cubic O3Sc2, Si-on-O substitution by DFT-r2SCAN → distance from the Si atom to its nearest neighbour, O (charge 0) 1.78 Å, displacement of the Si atom from the lattice site (charge 0) 1.15 Å, distance from the Si atom to its nearest neighbour, O (charge -1) 1.87 Å, displacement of the Si atom from the lattice site (charge -1) 1.07 Å, distance from the Si atom to its nearest neighbour, Sc (charge -2) 2.35 Å, displacement of the Si atom from the lattice site (charge -2) 0.76 Å